| formula | symmetry | case | functional | remark | result |
|---|---|---|---|---|---|
| ordered Hf0.5Ti0.5TaGe | I4mm, No. 107 | - | HSE | - | calculated band gap 0.00 eV |
| Rh5Sn | R32, No. 155 | - | LDA | - | D(E) averaged from about 0.2 eV below to about 0.2 eV above EF 1.629 states/eV per atom |
| V3WSi2C2 | P3m1 | - | GGA-PBEsol | - | elastic tensor component C33 346.7 GPa; elastic tensor component C44 198.3 GPa; Voigt-Reuss-Hill Poisson ratio ν_VRH 0.273; vL (polycrystal) 7.200 km s⁻¹; polycrystalline transverse sound velocity 4.021 km s⁻¹; ΘD (elastic) 591.0 K |
| Ca3Ta2O8 | C2/m, No. 12 | keeping the Ca3V2O8 lattice | r²SCAN | - | softest optical mode frequency at q = 0 (negative if unstable) -108.6 cm-1; orientationally averaged electronic relative permittivity εr,∞ 3.594; mean long-wavelength refractive index 1.896 |
| Cu2ZnSiS2Se2 | Fmm2, No. 42 | ε_biax = -3% in the (001) plane | r²SCAN | - | calculated band gap 1.40 eV |
| Sc2Te3 | R-3c, No. 167 | - | GGA-PBEsol | - | compression modulus 52 GPa |
| NiAs-type NbS | - | +2% axial strain in the [1-100] direction | LDA | without LO-TO splitting | maximum zone-center phonon frequency (no LO-TO splitting) 404 cm-1 |
| BaZnO2 | Cmcm, No. 63 | ε_biax = +2% in the (010) plane | r²SCAN | without LO-TO splitting | maximum zone-center phonon frequency (no LO-TO splitting) 625 cm-1 |
| Hf2GaO | P63/mmc, No. 194 | - | r²SCAN | - | formation energy -1.41 eV atom⁻¹ |
| NbPd3Zn2 | P4/mmm, No. 123 | - | HSE | - | calculated band gap 0.00 eV |
| Cd4S2SeTe | I-4 | - | GGA-PBEsol | doubtful | orientationally averaged electronic relative permittivity εr,∞ 7.645; mean κ_lat (T = 300 K) 5.135 W m-1 K-1; lattice thermal conductivity perpendicular to the c axis at 300 K 5.054 W m-1 K-1; lattice thermal conductivity κL along c at 300 K 5.296 W m-1 K-1; lattice thermal conductivity (κxx + κyy + κzz)/3 at 300 K with one isotope per element 5.214 W m-1 K-1; mean long-wavelength refractive index 2.765 |
| SrCaBi2O6 | R3 | - | HSE | - | calculated band gap 3.43 eV |
| ordered Sr0.5Ca1.5Si0.5Ge0.5O4 | C2, No. 5 | - | BLYP+D3(BJ) | - | formation energy -3.13 eV atom⁻¹ |
| ordered Sn0.5Ge0.5S0.5Te0.5 | Pm, No. 6 | - | GGA-PBEsol | - | softest optical mode frequency at q = 0 (negative if unstable) 54.31 cm-1 |
| LaCoO3 | Imma, No. 74 | keeping the LaAlO3 lattice | GGA-PBEsol | - | D(E) averaged from about 0.2 eV below to about 0.2 eV above EF 0.740 states/eV per atom; spin polarisation near the Fermi level -62.80 %; largest atomic spin magnetic moment 0.987 μ_B |
| Ba2ZrSnO6 | Fm-3m | - | HSE | - | maximum phonon frequency at Γ (simulation cell) 789.5 cm-1 |
| TaNbV3Al | R3m, No. 160 | - | GGA-PBEsol | - | mean atomic volume 14.8 A^3/atom |
| Cd3Hg3Se2TeS3 | Cm, No. 8 | - | PET-OMAD-S (machine-learned potential) | - | mean atomic volume 27.6 A^3/atom |
| AgCuIn2S4 | I-4, No. 82 | - | GGA-PBEsol | - | mean atomic volume 22.2 A^3/atom |
| CsRb2InBr4 | P2/m | +3.6% uniaxial strain along [010] | GGA-PBEsol | - | mean atomic volume 40.5 A^3/atom |
| ScSbSe3 | P21/m | - | LDA | - | formation energy -0.98 eV atom⁻¹ |
| Sr2CuZnN | P4/mmm | - | MACE-MPA-0 (machine-learned potential) | - | formation energy -0.28 eV atom⁻¹ |
| YScAu2Ge2 | P3m1, No. 156 | ε_biax = +0.8% in the (0001) plane | PET-OMat-S (machine-learned potential) | - | mean atomic volume 20.3 A^3/atom |
| Ga5PAs3Sb | Imm2 | - | vdW-DF | - | hole effective mass (harmonic mean over directions) 0.082 m0 |
| ordered Si0.5Ge0.5O2 | P1, No. 1 | at a pressure of 4 GPa | GGA-PBEsol | - | softest optical mode frequency at q = 0 (negative if unstable) 78.65 cm-1 |
| SnFe3Ge2 | P6/mmm, No. 191 | -1% axial strain in the [11-20] direction | r²SCAN | - | D(E) averaged from about 0.2 eV below to about 0.2 eV above EF 0.536 states/eV per atom; spin polarisation near the Fermi level -2.82 %; largest atomic spin magnetic moment 2.393 μ_B; elastic strain energy 0.917 meV/atom; uniaxial tensile stress (negative in compression) -2.059 GPa |
| Lu2PdAl6 | P-3m1 | - | r²SCAN | - | phonon contribution to the basal-plane electrical resistivity at 300 K 29.27 micro-ohm cm; c-axis resistivity due to electron-phonon scattering at 300 K 28.31 micro-ohm cm; electron-phonon coupling strength λ 0.481; electronic mean free path at T = 300 K 6.204 nm |
| WZn2Ga | P4/mmm | - | vdW-DF2 | - | formation energy 0.34 eV atom⁻¹ |
| ordered Mg0.2Zn0.8S0.2Se0.8 | I-4m2, No. 119 | - | PET-OMAD-S+D3(BJ) (machine-learned potential) | - | elastic tensor component C44 30.34 GPa; Voigt-Reuss-Hill Poisson ratio ν_VRH 0.337; vL (polycrystal) 4.484 km s⁻¹; polycrystalline transverse sound velocity 2.225 km s⁻¹; ΘD (elastic) 266.6 K |
| Ag2CdSe4 | I41/a, No. 88 | at a pressure of 8 GPa | r²SCAN | - | lattice constant a 6.283 Å; unit cell dimension c 14.52 Å; crystallographic density Dx 7.463 g/cc; mean NN distance 2.514 Å; smallest first-neighbour distance of silver 2.570 Å; first-shell Ag bond distance (max.) 2.609 Å |
| Na2WO4 | I-42m, No. 121 | - | HSE12 | - | calculated band gap 6.76 eV |
| Au2SnSb | R-3m, No. 166 | - | PET-OMat-S (machine-learned potential) | doubtful: it relaxed to a cell whose proportions differ from the given one's by over 8% | compression modulus 70 GPa |